First-principles data

According to LDA, Ge3Si2C3 (space group P-6m2) (remark: doubtful: it includes the strain energy of another functional's geometry) has a formation energy from the elements of 1.3 eV/atom.
According to HSE06, Si2H2Cl4 (space group P2_1/c) (remark: doubtful) has a hole effective mass mh* harmonically averaged over directions of 6.310 m0.